Simulation summary

V2Se5 (P2/m, No. 10), 3 GPa | DFT-LDA | electronic DOS in a window of about ±0.2 eV centered on the Fermi energy 0.798 states/eV per atom | degree of spin polarisation around EF 8.43 % | largest local magnetic moment (spin contribution) 0.334 Bohr magnetons
TiVCo2 (Pmm2, No. 25), under biaxial strain of -1.2% in the (001) plane | DFT (PBE) | electronic DOS in a window of about ±0.2 eV centered on the Fermi energy 1.173 states/eV per atom | ⟨vF⟩ 2.377 10⁵ m/s | strain energy 3.251 meV/atom | mean in-plane stress (negative in compression) -3.803 GPa
L10 CuNi (P4/mmm, No. 123), +3% axial strain in the [100] direction | r2SCAN meta-GGA (remark: doubtful) | electronic DOS in a window of about ±0.2 eV centered on the Fermi energy 1.094 states/eV per atom
VAl2 (P6/mmm, No. 191) | DFT (PBE) | electronic DOS in a window of about ±0.2 eV centered on the Fermi energy 0.956 states/eV per atom | ⟨vF⟩ 2.343 10⁵ m/s
CeAgSn (P63mc) | PBE+D3 (remark: doubtful) | electronic DOS in a window of about ±0.2 eV centered on the Fermi energy 2.434 states/eV per atom | degree of spin polarisation around EF 93.19 %
β-tin (I4_1/amd, No. 141), under biaxial strain of +2% in the (001) plane | revTPSS | electronic DOS in a window of about ±0.2 eV centered on the Fermi energy 0.477 states/eV per atom | ⟨vF⟩ 12.84 10⁵ m/s
AlBP2 (C2/m, No. 12) | DFT-LDA | electronic DOS in a window of about ±0.2 eV centered on the Fermi energy 0.261 states/eV per atom
IrRhCu6 (P-6m2, No. 187), 4 GPa | DFT-LDA | electronic DOS in a window of about ±0.2 eV centered on the Fermi energy 0.888 states/eV per atom